DFT results

At the r2SCAN meta-GGA level, wurtzite Al0.75Sc0.25N with Si on 12.5% of the cation sites and compensating vacancies on 4.17% of the cation sites (stress-free, one quasi-random Al28Sc12Si6N48 cell, single domain) (remark: the same calculation in r2SCAN+rVV10 missed its lab check) shows a piezoelectric modulus d$_{33}$ of 12.9 pm/V, a piezoelectric modulus d$_{31}$ of -4.4 pm/V, a piezoelectric modulus d$_{15}$ of -2.0 pm/V and a d33,f (clamped film, along c) of 8.94 pm/V.

According to RPBE//rev-vdW-DF2, the elementary step CH$_3$CH(CH)NCHCNC(CH$_2$)CH$_2$* + O* → CH$_3$CH(C)NCHCNC(CH$_2$)CH$_2$* + OH* on Ni(111) (remark: not checked against measurements) has a surface reaction energy ΔE, each adsorbate in its own cell of 0.02 eV.

According to r2SCAN+rVV10, the reaction La-O + NH3 → La-NH2 + H-O of one molecule with one La-O bond in glassy LaAlO$_3$ (at one 2.59 Å bond picked as typical, with the attacked La bonded to 7 O, and the leaving O to 1 Al and 3 La at angles of 92°, 99° and 102° to the bond) (remark: not checked against measurements; a learned potential made the glass; other bonds change too; the search is unsure in glasses with a metal) has a pre-reactive complex energy relative to the separated reactants (free molecule and empty glass) of 0.23 eV.

According to ωB97M-V//ωB97X-D3(BJ), the gas-phase ion-pair formation e⁻ + GeH3Et → GeH3⁻ + C2H5⁺ + e⁻ (remark: not checked against measurements) has an E$_{th}$ (thermochemical, 0 K) of 9.50 eV.

According to ωB97M-V//ωB97X-D3(BJ), the gas-phase reaction CH3C(O)OH + Si(CH3)(OSiH3)3 → CH4 + Si(OSiH3)3(OC(O)(CH3)) (second reactant: a molecular model of a methyl; surface modeled: a low-k organosilicate) has an Eckart tunnelling factor κ at 100 °C for the highest TS of 2.8, an Eckart tunnelling factor κ at 200 °C for the highest TS of 1.8, an Eckart tunnelling factor κ at 300 °C for the highest TS of 1.5 and an Eckart tunnelling factor κ at 400 °C for the highest TS of 1.3.

According to harmonic transition-state theory on RPBE//rev-vdW-DF2, the surface reaction AlH(CH3)2I* + TiI3* ⟶ Al(CH3)2I* + TiHI3* on the Al-terminated Al3Ti(110) slab (remark: an adsorbate has partly split; the saddle is only one stage's, and another may be higher; the barrier may be far too high, as the path may not begin at the reactant's lowest pose; DFT didn't follow the whole path) has a log10 of the backward rate constant in site⁻¹ s⁻¹ at 300 °C and unit coverages of 7.1.

According to optB88-vdW//rev-vdW-DF2, the reaction CH3C(O)NCH* → CH3C(O)NC* + H* on Ru(10-15) (remark: the same calculation in rev-vdW-DF2 missed its lab check) has a transition-state energy relative to the adsorbed reactant of 0.49 eV.

According to r2SCAN meta-GGA, the 36 Ga atoms in non-crystalline In–Ga–Zn oxide with [In]:[Ga]:[Zn] = 1:2:1 (defect-free, quenched sample 2) (remark: not checked against measurements; a learned potential made the glass) has a mean initial-state Ga 1s BE shift of the 24 atoms with 4 O nearest neighbors (vs. the overall Ga mean) of 0.05 eV and a mean initial-state Ga 1s BE shift of the 12 atoms with 5 O nearest neighbors (vs. the overall Ga mean) of -0.11 eV.

At the rev-vdW-DF2 level, gaseous SnC6ClH16N, the monomer of Sn2(NEt2)2(Me)4Cl2 (from the crystal with space group C2/c, 4 formula units per primitive cell) shows a μ of 2.91 D.

According to r2SCAN with half a core hole, an O atom (neighbours Ga at 1.91 Å (which has 5 O), Ga at 2.08 Å (5 O), In at 2.18 Å (6 O), In at 2.19 Å (6 O)) in non-crystalline In–Ga–Zn oxide with [In]:[Ga]:[Zn] = 3:1:1 (defect-free, quenched sample 1, 1 eV broadening, energy scale calibrated to ZnO's measured peak) (remark: not checked against measurements; a learned potential made the glass) has an O K-edge XAS peak cross-section (1st of 2 peaks) of 1.15 Mb and an oxygen K-edge photoabsorption cross section at peak 2 of 2 of 1.26 Mb.

According to rev-vdW-DF2//r2SCAN+rVV10, the reaction [C5H7O2]* + RuO4 → [C5H7O2]O2RuO2* at a full inhibitor layer of acetylacetone (enol) (bound by Hacac + NH2* → C5H7O2* + NH3; 3.4 per nm²) on NH$_2$/NH-terminated amorphous Si$_3$N$_4$ (4.3 NH$_2$/nm², 4.3 NH/nm²) (1.16 nm² cell) (remark: not checked against measurements; its edge-sharing tetrahedra may be unusually reactive; one patch of a glass that a learned potential made; the slab has a lower form) has an E$_{TS}$ − E(separated reactants) of -0.20 eV, an energy barrier with respect to the adsorbed state of 0.20 eV and an adsorbed-product state energy with respect to the isolated reactants of -1.49 eV.

At the r2SCAN meta-GGA level, tungsten-doped R3m InGaZnO$_4$ with a dopant concentration of 3.1×10²¹ cm⁻³ (25% of the zinc sites) (crystal with Ga and Zn in separate layers, periodic array of neutral dopants, at the undoped r2SCAN lattice, site symmetry m, no spin-orbit coupling) (remark: not checked against measurements; another form is close in energy, and other methods may prefer it; its carriers are neither clearly free nor bound; the valence band edge is ill-defined) shows a mean energy of the second-lowest majority-spin W d level in the conduction band (above the valence band edge) of 4.32 eV, a bottom of the second-lowest majority-spin W d level in the conduction band (above the valence band edge) of 3.99 eV, a top of the second-lowest majority-spin W d level in the conduction band (above the valence band edge) of 4.59 eV, a filling of the second-lowest majority-spin W d level in the conduction band of 0.0 % and a share on W of the second-lowest majority-spin W d level in the conduction band of 53 %.